First-principles data

At the RPBE level, cubic RuCuAl [F-43m] (ε_biax = +1.5% in the (111) plane) shows an E_strained − E_unstrained of 1.362 meV per atom.
According to GGA-PBE, trigonal BaSrCaMgSi2O8 [P3m1] (+3% [0001] uniaxial strain) has an E_strained − E_unstrained of 6.851 meV per atom and a σ_uniaxial (tensile > 0) of 5.484 GPa.
According to PET-MAD-S 1.6 (machine-learned potential), tetragonal Hf2ZrCN2 [I4/mmm] (ε_biax = -2.4% in the (001) plane) has an E_strained − E_unstrained of 26.41 meV per atom and a half-trace of the in-plane stress tensor (compression negative) of -15.72 GPa.
According to GGA-PBEsol, CuAu-type CuInSe2 (ε_biax = +2% in the (001) plane, all other strains zero) has an E_strained − E_unstrained of 7.445 meV per atom and a half-trace of the in-plane stress tensor (compression negative) of 2.482 GPa.
According to MACE-MPA-0 (machine-learned potential), orthorhombic TiTaSiGe [Pmmm] (ε_biax = +1% in the (001) plane) has an E_strained − E_unstrained of 1.508 meV per atom and a half-trace of the in-plane stress tensor (compression negative) of 1.491 GPa.
According to MACE-MPA-0 (machine-learned potential), tetragonal RuCuAl4 [P4/mmm] (ε_biax = +1% in the (001) plane) has an E_strained − E_unstrained of 2.511 meV per atom and a half-trace of the in-plane stress tensor (compression negative) of 2.380 GPa.
At the Stillinger-Weber (force field) level, trigonal Cd2ZnS2Se [P3m1] ([0001], [1-100] shear strain component = +4.5%) shows an E_strained − E_unstrained of 5.296 meV per atom and a shear component of the stress tensor of 1.559 GPa.
According to SevenNet-l3i5 (machine-learned potential), tetragonal ordered Sn0.5Ge0.5O2 [P-421m] ([001], [110] shear strain component = +1.5%) has an E_strained − E_unstrained of 0.786 meV per atom and a shear component of the stress tensor of 1.504 GPa.
According to PET-MAD-S 1.6 (machine-learned potential), orthorhombic PbIn2O4 [Ama2] ([001], [010] shear strain component = +0.75%) has an E_strained − E_unstrained of 0.021 meV per atom and a shear component of the stress tensor of 0.070 GPa.
At the GGA-PBEsol level, trigonal Ge3N4 [P31c] (+3.6% [0001] uniaxial strain) shows an E_strained − E_unstrained of 12.78 meV per atom and a σ_uniaxial (tensile > 0) of 9.186 GPa.
According to PET-OMat-S (machine-learned potential), trigonal InGaAlN3 [P3m1] (ε_biax = +2.25% in the (0001) plane, all other strains zero) has an E_strained − E_unstrained of 13.96 meV per atom and a half-trace of the in-plane stress tensor (compression negative) of 7.410 GPa.
According to GGA-PBE, rhombohedral Al2CTe [R3m] (-1% [1-100] uniaxial strain) has an E_strained − E_unstrained of 0.964 meV per atom and a σ_uniaxial (tensile > 0) of -1.570 GPa.
At the SevenNet-0 (machine-learned potential) level, tetragonal Sr3HfTi2O9 [P4/mmm] (ε_biax = -0.5% in the (100) plane) shows an E_strained − E_unstrained of 0.715 meV per atom and a half-trace of the in-plane stress tensor (compression negative) of -1.788 GPa.
At the SevenNet-l3i5 (machine-learned potential) level, rhombohedral ordered CdS0.5Se0.5 [R3m] (ε_biax = +0.5% in the (0001) plane) shows an E_strained − E_unstrained of 0.351 meV per atom and a half-trace of the in-plane stress tensor (compression negative) of 0.401 GPa.
At the GGA-PBEsol level, vacancy-ordered double perovskite Cs2TeCl6 [Fm-3m] (-0.5% [110] uniaxial strain) shows an E_strained − E_unstrained of 0.040 meV per atom and a σ_uniaxial (tensile > 0) of -0.083 GPa.
At the PET-OMat-S (machine-learned potential) level, rhombohedral Na2BiSbO6 [R3] (ε_biax = -0.5% in the (0001) plane) shows an E_strained − E_unstrained of 0.510 meV per atom and a half-trace of the in-plane stress tensor (compression negative) of -1.151 GPa.
According to AM05, orthorhombic In3PAsSb [Imm2] (ε_biax = +1.5% in the (100) plane, all other strains zero) has an E_strained − E_unstrained of 4.953 meV per atom and a half-trace of the in-plane stress tensor (compression negative) of 1.702 GPa.
At the GGA-PBEsol level, monoclinic ordered Sc0.875Al0.125N [C2/m] (+0.5% [010] uniaxial strain) shows an E_strained − E_unstrained of 0.345 meV per atom and a σ_uniaxial (tensile > 0) of 1.992 GPa.
At the DFT-LDA level, orthorhombic ordered TlCl0.5I0.5 [Amm2] (-4.5% [100] uniaxial strain) shows an E_strained − E_unstrained of 2.966 meV per atom and a σ_uniaxial (tensile > 0) of -0.664 GPa.
At the MACE-MPA-0 (machine-learned potential) level, monoclinic Ba2Sr2Sn3Si5 [Cm] (ε_biax = -1% in the (001) plane) shows an E_strained − E_unstrained of 2.101 meV per atom and a half-trace of the in-plane stress tensor (compression negative) of -1.220 GPa.
At the PET-OMAD-S+D3(BJ) (machine-learned potential) level, TiSO5 [Pnma] (+3% shear strain between [100] and [001]) shows an E_strained − E_unstrained of 0.123 meV per atom and a shear component of the stress tensor of 0.681 GPa.
At the GFN1-xTB (tight binding) level, TiN (ε_biax = -4.5% in the (001) plane) shows an E_strained − E_unstrained of 48.87 meV per atom and a half-trace of the in-plane stress tensor (compression negative) of -20.15 GPa.
According to GFN1-xTB (tight binding), orthorhombic ordered Sn0.5Ge0.5 [Imm2] (uniaxially strained by +2% along [010], zero transverse strain) has an E_strained − E_unstrained of 3.276 meV per atom and a σ_uniaxial (tensile > 0) of 1.888 GPa.
According to rigid-ion Morse (force field), orthorhombic ordered Ge0.5Si0.5O2 [Cmmm] (+1% [100] uniaxial strain) has an E_strained − E_unstrained of 0.924 meV per atom and a σ_uniaxial (tensile > 0) of 3.291 GPa.